Simulation summary

At the r²SCAN level, Pt8GaAl2 [Immm] shows an ε_2^inter(0.5 eV) of 91, an ε_2^inter(0.75 eV) of 61, an ε_2^inter(1 eV) of 43, an ε_2^inter(1.25 eV) of 33, an ε_2^inter(1.5 eV) of 29 and an ε_2^inter(2 eV) of 25. At the r²SCAN level, NbRuAs [Pnma] shows an ε_2^inter(3 eV) of 19 and an ε_2^inter(5 eV) of 10. According to r²SCAN, ScRhIr2B [P4/mmm] has an ε_2^inter(0.5 eV) of 21, an ε_2^inter(0.75 eV) of 16, an ε_2^inter(1 eV) of 15, an ε_2^inter(1.25 eV) of 19, an ε_2^inter(1.5 eV) of 16 and an ε_2^inter(2 eV) of 22. According to r²SCAN, ScNi2RhB [P4/mmm] has an ε_2^inter(0.5 eV) of 30, an ε_2^inter(0.75 eV) of 19, an ε_2^inter(1 eV) of 19, an ε_2^inter(1.25 eV) of 25, an ε_2^inter(1.5 eV) of 22 and an ε_2^inter(2 eV) of 26. According to r²SCAN, Pd6Al5 [Immm] has an ε_2^inter(3 eV) of 6.7 and an ε_2^inter(5 eV) of 5.6. At the r²SCAN level, HfNiPd [Amm2] shows an ε_2^inter(0.5 eV) of 44, an ε_2^inter(0.75 eV) of 29, an ε_2^inter(1 eV) of 22, an ε_2^inter(1.25 eV) of 20, an ε_2^inter(1.5 eV) of 23 and an ε_2^inter(2 eV) of 19. At the r²SCAN level, Cu4AlSi [Cmcm] shows an ε_2^inter(0.5 eV) of 99, an ε_2^inter(0.75 eV) of 45, an ε_2^inter(1 eV) of 23, an ε_2^inter(1.25 eV) of 16, an ε_2^inter(1.5 eV) of 13 and an ε_2^inter(2 eV) of 15. According to r²SCAN, Pt7BiSb2 [I4/mmm] has an ε_2^inter(3 eV) of 17 and an ε_2^inter(5 eV) of 7.6.